DFT results

| Crystal | Space group | Method | Result | experiment |
|---|---|---|---|---|
| Zn₃Rh₄La₂ | R3̄m | DFT-r2SCAN | crystal density 9.02 g/cm³; formation energy ΔEcp relative to the most competing phases 225 meV atom⁻¹; E_coh 4.23 eV/atom; total density of states (TDOS) at EF 0.75 per eV per atom | - |
| MgRb₄F₆ | R3̄c | r2SCAN+rVV10 | crystal density 3.96 g/cm³; formation energy ΔEcp relative to the most competing phases 30 meV atom⁻¹; E_coh 4.16 eV/atom | - |
| ordered InAs₀.₂₅P₀.₇₅ | Amm2 | r2SCAN+rVV10 | crystal density 4.98 g/cm³; formation energy ΔEcp relative to the most competing phases 4 meV atom⁻¹; E_coh 3.39 eV/atom | - |
| ReAl | P4/nmm | DFT-r2SCAN | crystal density 12.55 g/cm³; formation energy ΔEcp relative to the most competing phases -25 meV atom⁻¹; E_coh 5.93 eV/atom; total density of states (TDOS) at EF 0.15 per eV per atom | - |
| Ga₂Si₂O₇ | C2/c | DFT-r2SCAN | crystal density 4.21 g/cm³; formation energy ΔEcp relative to the most competing phases 27 meV atom⁻¹; E_coh 5.74 eV/atom | - |
| Hf₃CaN₄ | Cmmm | DFT-r2SCAN | crystal density 10.87 g/cm³; formation energy ΔEcp relative to the most competing phases 25 meV atom⁻¹; E_coh 6.94 eV/atom; total density of states (TDOS) at EF 0.20 per eV per atom | - |
| Ba3Ag3Zn | C2/m | DFT-r2SCAN | crystal density 5.72 g/cm³; formation energy ΔEcp relative to the most competing phases 15 meV atom⁻¹; E_coh 2.57 eV/atom; total density of states (TDOS) at EF 0.64 per eV per atom | - |
| In₂Cd₃Se₆ | R3 | r2SCAN+rVV10 | crystal density 5.46 g/cm³; formation energy ΔEcp relative to the most competing phases 21 meV atom⁻¹; E_coh 3.01 eV/atom | - |
| SrAg4Cd | Cmmm | DFT-r2SCAN | crystal density 7.85 g/cm³; formation energy ΔEcp relative to the most competing phases -5 meV atom⁻¹; E_coh 2.60 eV/atom; total density of states (TDOS) at EF 0.38 per eV per atom | - |
| NiGeO₃ | R3̄ | r2SCAN+U | crystal density 6.18 g/cm³; formation energy ΔEcp relative to the most competing phases 25 meV atom⁻¹ | - |
| AlZr₄N₂ | Cmcm | DFT-r2SCAN | crystal density 6.29 g/cm³; formation energy ΔEcp relative to the most competing phases 53 meV atom⁻¹; E_coh 6.42 eV/atom; total density of states (TDOS) at EF 0.37 per eV per atom | - |
| K2FeO4 | Pnma | r2SCAN+U | crystal density 2.89 g/cm³; formation energy ΔEcp relative to the most competing phases 73 meV atom⁻¹ | density 2.829 g/cm³ |
| Sn₉TiO₂₀ | C2/m | r2SCAN+rVV10 | crystal density 6.72 g/cm³; formation energy ΔEcp relative to the most competing phases 10 meV atom⁻¹; E_coh 5.19 eV/atom | - |
| CaTi4O9 | P4/n | r2SCAN+rVV10 | crystal density 3.83 g/cm³; formation energy ΔEcp relative to the most competing phases 122 meV atom⁻¹; E_coh 6.70 eV/atom | - |
| GaPd₅P | P4/mmm | DFT-r2SCAN | crystal density 10.17 g/cm³; formation energy ΔEcp relative to the most competing phases -18 meV atom⁻¹; E_coh 4.40 eV/atom; total density of states (TDOS) at EF 0.12 per eV per atom | - |
| ZnHf₅Sb₃ | P6₃/mcm | DFT-r2SCAN | crystal density 12.05 g/cm³; formation energy ΔEcp relative to the most competing phases -25 meV atom⁻¹; E_coh 5.11 eV/atom; total density of states (TDOS) at EF 0.41 per eV per atom | - |
| WLuO₄ | P2/c | r2SCAN+U | crystal density 9.93 g/cm³; formation energy ΔEcp relative to the most competing phases 9 meV atom⁻¹ | - |
| Ga₄Cu₂Li | P4/mmm | DFT-r2SCAN | crystal density 6.72 g/cm³; formation energy ΔEcp relative to the most competing phases 28 meV atom⁻¹; E_coh 3.13 eV/atom; total density of states (TDOS) at EF 0.23 per eV per atom | - |
| Cd₅Li₂ | C2/c | DFT-r2SCAN | crystal density 7.00 g/cm³; formation energy ΔEcp relative to the most competing phases 22 meV atom⁻¹; E_coh 1.40 eV/atom; total density of states (TDOS) at EF 0.26 per eV per atom | - |
| Ca₃Na₅Sb₂O₁₀ | P1 | r2SCAN+U | crystal density 4.07 g/cm³; formation energy ΔEcp relative to the most competing phases 63 meV atom⁻¹ | - |
| Nb3B4 | Immm | DFT-r2SCAN | crystal density 7.31 g/cm³; formation energy ΔEcp relative to the most competing phases -6 meV atom⁻¹; total density of states (TDOS) at EF 0.28 per eV per atom | density 7.3 g/cm³ |
| ZnIn₂Se₄ (zinc indium selenide) | I4̄ | r2SCAN+rVV10 | crystal density 5.41 g/cm³; formation energy ΔEcp relative to the most competing phases -19 meV atom⁻¹; E_coh 3.28 eV/atom | density 5.44 g/cm³ (defect chalcopyrite) |
| rhombohedral barium cerium oxide | R3̄c | r2SCAN+rVV10 | crystal density 6.36 g/cm³; formation energy ΔEcp relative to the most competing phases -33 meV atom⁻¹; E_coh 6.50 eV/atom | BaCeO3 (tetragonal): density 6.363 g/cm³ |
| RhLa₃Se₂ | I4/mmm | DFT-r2SCAN | crystal density 6.64 g/cm³; formation energy ΔEcp relative to the most competing phases 40 meV atom⁻¹; E_coh 5.45 eV/atom; total density of states (TDOS) at EF 0.65 per eV per atom | - |
| VMn₂O₅ | C2/c | DFT-r2SCAN | crystal density 4.11 g/cm³; formation energy ΔEcp relative to the most competing phases 29 meV atom⁻¹; E_coh 5.45 eV/atom | - |
| MgCd3S4 | P-43m | DFT-r2SCAN | crystal density 4.12 g/cm³; formation energy ΔEcp relative to the most competing phases 11 meV atom⁻¹; E_coh 3.11 eV/atom | - |
| HfSc₂O₅ | Pnma | DFT-r2SCAN | crystal density 6.98 g/cm³; formation energy ΔEcp relative to the most competing phases 124 meV atom⁻¹; E_coh 7.29 eV/atom | - |
| GdLiS₂ | R3̄m | DFT-r2SCAN | crystal density 4.53 g/cm³; formation energy ΔEcp relative to the most competing phases -32 meV atom⁻¹; E_coh 4.95 eV/atom | - |
| SnTi₃O₈ | P2 | DFT-r2SCAN | crystal density 5.07 g/cm³; formation energy ΔEcp relative to the most competing phases 23 meV atom⁻¹; E_coh 6.28 eV/atom | - |
| Ir₂Ba₃LiO₉ | P6₃/mmc | DFT-r2SCAN | crystal density 7.58 g/cm³; formation energy ΔEcp relative to the most competing phases -28 meV atom⁻¹; E_coh 5.17 eV/atom | - |
| ZnRu₂Ta | Fm3̄m | DFT-r2SCAN | crystal density 12.86 g/cm³; formation energy ΔEcp relative to the most competing phases 8 meV atom⁻¹; E_coh 5.88 eV/atom; total density of states (TDOS) at EF 0.83 per eV per atom | - |
| Sm₂BaO₄ | Pnma | DFT-r2SCAN | crystal density 7.17 g/cm³; formation energy ΔEcp relative to the most competing phases -27 meV atom⁻¹ | - |